B2 iron monosilicide, at a temperature of 300 K | r²SCAN | median mean free path of heat carriers 25 nm | median group velocity of heat-carrying phonons 3.8 km s⁻¹ | median τ of heat-carrying phonons 6.4 ps